Calculated properties

| Formula | Symmetry | Case | Theory | Remark | Result |
|---|---|---|---|---|---|
| ordered W₀.₇₅Mo₀.₂₅Se₁.₅Te₀.₅ | Imm2, no. 44 | neutral Mo on the W site (next to 6 Se), relative to the pure elements, supercell of 24 atoms | r²SCAN+rVV10 | - | formation energy E_f -0.43 eV |
| Ti₂Ge(112̄0) surface | P6₃/mmc, no. 194 | 13.4 Å slab | hybrid DFT (HSE06) | doubtful: it includes the strain energy of another functional's geometry | surface energy 1.85 J m-2 |
| VW₂GeSi₅ | I4mm, no. 107 | substitutional Ta on the vanadium site, 1/4 substitution | optPBE-vdW | doubtful: it includes the strain energy of another functional's geometry | energy of substitution 0.14 eV |
| Ag₆CuPt₇ | Amm2, no. 38 | - | MACE-MPA-0 (machine-learned potential) | - | volume 16.2 Å³/atom |